Computed values

When an O atom (bonded to 3 In; 2.97 Å from the defect) at an O vacancy holding two H (charge 0; as two H on metals; the missing O was bonded to 3 In and 1 Zn; nearest metals In at 2.0 Å, In at 2.5 Å, Zn at 2.5 Å, In at 2.7 Å and In at 2.8 Å) in amorphous In-Ga-Zn oxide (In:Ga:Zn = 5:1:3) is calculated with LAK on r²SCAN geometries (remark: such values missed their lab check; a learned potential made the glass; includes a lasting rearrangement of the glass), the ¹⁷O quadrupolar coupling constant C_Q is 4.22 MHz.